DFT results

Calculations on cubic perovskite KMgH3 with HSE06 yield a calculated energy gap of 3.6 eV.
Calculations on Li3VS4 in P-43m with HSE06 yield a calculated energy gap of 3.0 eV.
With HSE06, we obtain for Li2PbCl6 in R-3 a calculated energy gap of 3.0 eV.
Calculations on Na2MoO4 in Fd-3m with GW (G0W0 from r²SCAN) yield a calculated energy gap of 7.5 eV. Experiment gives Na2MoO4 (Fd-3m) an optical gap of 4.57 eV (absorption edge from [F(R)hv]^2 plot, UV-Vis diffuse reflectance).